DFT results

Q: What does r2SCAN+U+rVV10 give for (NH4)2CrF6 (P-3m1)?
A: The n-type DOS effective mass is 8.4 m_0, the effective density of states in the conduction band at 300 K is 6.1e+20 cm^-3, the energy separation to the next conduction band of the same spin is 2.86 eV, the energy of the opposite-spin conduction band minimum above the CBM is 1.50 eV, the effective mass of holes is 14 m_0 and the DOS effective mass m*_DOS (holes) is 11 m_0.

Q: What does r2SCAN meta-GGA give for AgBi3O4Cl2 (Amm2)?
A: The n-type DOS effective mass is 0.80 m_0, the effective density of states in the conduction band at 300 K is 1.8e+19 cm^-3, the energy of the next conduction band above the lowest one is 1.07 eV, the effective mass of holes is 4.9 m_0, the DOS effective mass m*_DOS (holes) is 7.2 m_0 and the NV (300 K) is 4.9e+20 cm^-3.

Q: What does r2SCAN+rVV10 give for C11H14ClNOS (P21)?
A: The n-type DOS effective mass is 3.1 m_0, the effective density of states in the conduction band at 300 K is 1.4e+20 cm^-3, the energy of the next conduction band above the lowest one is 0.00 eV, the effective mass of holes is 18 m_0, the DOS effective mass m*_DOS (holes) is 11 m_0 and the NV (300 K) is 9.7e+20 cm^-3.

Q: What does r2SCAN meta-GGA give for HgPu(PO4)2 (C2/m)?
A: The n-type DOS effective mass is 4.7 m_0, the effective density of states in the conduction band at 300 K is 2.6e+20 cm^-3, the energy separation to the next conduction band of the same spin is 0.29 eV, the energy of the opposite-spin conduction band minimum above the CBM is 1.00 eV, the effective mass of holes is 2.5 m_0 and the DOS effective mass m*_DOS (holes) is 3.2 m_0.

Q: What does r2SCAN+rVV10 give for Bi2ZnTiO6 (P4mm)?
A: The n-type DOS effective mass is 0.42 m_0, the effective density of states in the conduction band at 300 K is 6.8e+18 cm^-3, the energy of the next conduction band above the lowest one is 0.17 eV, the effective mass of holes is 1.2 m_0, the DOS effective mass m*_DOS (holes) is 2.4 m_0 and the NV (300 K) is 9.2e+19 cm^-3.

Q: What does r2SCAN meta-GGA give for beta-NbON?
A: The n-type DOS effective mass is 1.3 m_0, the effective density of states in the conduction band at 300 K is 3.6e+19 cm^-3, the energy of the next conduction band above the lowest one is 0.33 eV, the effective mass of holes is 1.5 m_0, the DOS effective mass m*_DOS (holes) is 3.1 m_0 and the NV (300 K) is 1.4e+20 cm^-3.

Task: estimate the r2SCAN meta-GGA result for Rb2PrGdO4 (P-3m1).
Answer: n-type DOS effective mass 1.7 m_0, effective density of states in the conduction band at 300 K 5.6e+19 cm^-3, energy separation to the next conduction band of the same spin 0.02 eV, effective mass of holes 7.0 m_0, DOS effective mass m*_DOS (holes) 8.2 m_0 and NV (300 K) 5.9e+20 cm^-3

Task: estimate the r2SCAN+rVV10 result for C8H18N3S3V (P21).
Answer: n-type DOS effective mass 10 m_0, effective density of states in the conduction band at 300 K 8.4e+20 cm^-3, energy of the next conduction band above the lowest one 0.00 eV, effective mass of holes 4.8 m_0, DOS effective mass m*_DOS (holes) 5.6 m_0 and NV (300 K) 3.3e+20 cm^-3

Task: estimate the r2SCAN meta-GGA result for paraelectric LiNbO3.
Answer: n-type DOS effective mass 2.5 m_0, effective density of states in the conduction band at 300 K 1e+20 cm^-3, energy of the next conduction band above the lowest one 0.00 eV, effective mass of holes 2.7 m_0, DOS effective mass m*_DOS (holes) 7.6 m_0 and NV (300 K) 5.2e+20 cm^-3

Task: estimate the r2SCAN+rVV10 result for CsCd4P3 (P4/mmm).
Answer: n-type DOS effective mass 0.53 m_0, effective density of states in the conduction band at 300 K 9.6e+18 cm^-3, energy of the next conduction band above the lowest one 0.13 eV, effective mass of holes 0.54 m_0, DOS effective mass m*_DOS (holes) 0.62 m_0 and NV (300 K) 1.2e+19 cm^-3

Q: What does r2SCAN+rVV10 give for C18H10O4 (P-1)?
A: The n-type DOS effective mass is 2.5 m_0, the effective density of states in the conduction band at 300 K is 1e+20 cm^-3, the energy of the next conduction band above the lowest one is 1.12 eV, the effective mass of holes is 1.0 m_0, the DOS effective mass m*_DOS (holes) is 2.6 m_0 and the NV (300 K) is 1.1e+20 cm^-3.

Q: What does r2SCAN+rVV10 give for (NH4)2HPO3·H2O (P21/c)?
A: The n-type DOS effective mass is 1.1 m_0, the effective density of states in the conduction band at 300 K is 3e+19 cm^-3, the energy of the next conduction band above the lowest one is 0.30 eV, the effective mass of holes is 45 m_0, the DOS effective mass m*_DOS (holes) is 26 m_0 and the NV (300 K) is 3.4e+21 cm^-3.

Q: What does r2SCAN meta-GGA give for Zr2TiO6 (P42/mnm)?
A: The n-type DOS effective mass is 8.9 m_0, the effective density of states in the conduction band at 300 K is 6.7e+20 cm^-3, the energy of the next conduction band above the lowest one is 0.00 eV, the effective mass of holes is 2.0 m_0, the DOS effective mass m*_DOS (holes) is 2.0 m_0 and the NV (300 K) is 7.3e+19 cm^-3.

Task: estimate the r2SCAN meta-GGA result for Bi4Ta2O11 (P-1).
Answer: n-type DOS effective mass 4.4 m_0, effective density of states in the conduction band at 300 K 2.3e+20 cm^-3, energy of the next conduction band above the lowest one 0.01 eV, effective mass of holes 5.1 m_0, DOS effective mass m*_DOS (holes) 7.8 m_0 and NV (300 K) 5.5e+20 cm^-3

Task: estimate the r2SCAN meta-GGA result for BiMgO2F (P4mm).
Answer: n-type DOS effective mass 0.39 m_0, effective density of states in the conduction band at 300 K 6.1e+18 cm^-3, energy of the next conduction band above the lowest one 4.50 eV, effective mass of holes 1.8 m_0, DOS effective mass m*_DOS (holes) 5.5 m_0 and NV (300 K) 3.2e+20 cm^-3

Q: What does r2SCAN+rVV10 give for CHCuN7 (P212121)?
A: The n-type DOS effective mass is 13 m_0, the effective density of states in the conduction band at 300 K is 1.2e+21 cm^-3, the energy separation to the next conduction band of the same spin is 0.00 eV, the effective mass of holes is 5.5 m_0, the DOS effective mass m*_DOS (holes) is 5.5 m_0 and the NV (300 K) is 3.3e+20 cm^-3.

Task: estimate the r2SCAN+rVV10 result for SrCa3Se4 (P4/mmm).
Answer: n-type DOS effective mass 0.93 m_0, effective density of states in the conduction band at 300 K 2.3e+19 cm^-3, energy of the next conduction band above the lowest one 0.00 eV, effective mass of holes 0.77 m_0, DOS effective mass m*_DOS (holes) 1.4 m_0 and NV (300 K) 4.2e+19 cm^-3

Task: estimate the r2SCAN+rVV10 result for BaPbHgO2I2 (Cm).
Answer: n-type DOS effective mass 1.2 m_0, effective density of states in the conduction band at 300 K 3.1e+19 cm^-3, energy of the next conduction band above the lowest one 0.99 eV, effective mass of holes 1.3 m_0, DOS effective mass m*_DOS (holes) 4.3 m_0 and NV (300 K) 2.3e+20 cm^-3

Q: What does r2SCAN+U give for Na4VO4 (P-1)?
A: The n-type DOS effective mass is 0.76 m_0, the effective density of states in the conduction band at 300 K is 1.6e+19 cm^-3, the energy separation to the next conduction band of the same spin is 0.08 eV, the effective mass of holes is 30 m_0, the DOS effective mass m*_DOS (holes) is 17 m_0 and the NV (300 K) is 1.7e+21 cm^-3.

Task: estimate the r2SCAN meta-GGA result for Sr2LaCu3O6 (P4/mmm).
Answer: n-type DOS effective mass 2.0 m_0, effective density of states in the conduction band at 300 K 6.9e+19 cm^-3, energy separation to the next conduction band of the same spin 0.00 eV, effective mass of holes 5.2 m_0, DOS effective mass m*_DOS (holes) 12 m_0 and NV (300 K) 1.1e+21 cm^-3

Task: estimate the r2SCAN meta-GGA result for SrNbAsO6 (P312).
Answer: n-type DOS effective mass 0.90 m_0, effective density of states in the conduction band at 300 K 2.2e+19 cm^-3, energy of the next conduction band above the lowest one 1.69 eV, effective mass of holes 8.9 m_0, DOS effective mass m*_DOS (holes) 16 m_0 and NV (300 K) 1.6e+21 cm^-3

Task: estimate the r2SCAN+rVV10 result for HgCd2S3 (Cmc21).
Answer: n-type DOS effective mass 0.12 m_0, effective density of states in the conduction band at 300 K 1e+18 cm^-3, energy of the next conduction band above the lowest one 1.51 eV, effective mass of holes 1.1 m_0, DOS effective mass m*_DOS (holes) 1.6 m_0 and NV (300 K) 5.3e+19 cm^-3

Q: What does r2SCAN meta-GGA give for LiY2NbO6 (P21/c)?
A: The n-type DOS effective mass is 1.4 m_0, the effective density of states in the conduction band at 300 K is 4.1e+19 cm^-3, the energy of the next conduction band above the lowest one is 0.15 eV, the effective mass of holes is 4.2 m_0, the DOS effective mass m*_DOS (holes) is 10 m_0 and the NV (300 K) is 8.4e+20 cm^-3.

Q: What does r2SCAN meta-GGA give for Ca3Ga2Sn2SiO12 (I41/acd)?
A: The n-type DOS effective mass is 0.38 m_0, the effective density of states in the conduction band at 300 K is 5.8e+18 cm^-3, the energy of the next conduction band above the lowest one is 1.74 eV, the effective mass of holes is 3.4 m_0, the DOS effective mass m*_DOS (holes) is 4.0 m_0 and the NV (300 K) is 2e+20 cm^-3.